Simulation summary

* monoclinic ordered InGaS2.5Se0.5 (C2), neutral S vacancy (site 1 of 3), cell size N_atoms = 30: DFT (r2SCAN) average displacement of first-nearest-neighbor atoms away from the defect site -0.209 Å, maximum host-atom displacement 0.900 Å
* monoclinic InSe2 (C2/m), free-standing 2D crystal, layer count 1: HLE16 ionization potential 7.20 eV
* cubic CdF6Hf (Fm-3m), (001)-oriented surface, 12.6 Å thick film: PET-OMAD-S+D3(BJ) (machine-learned potential) surface energy per unit area 0.34 J/m²
* BaTiAs2O8 (P-3), neutral As vacancy, 36-atom cell, from the pure elements: PET-OMat-S (machine-learned potential) E_form 6.82 eV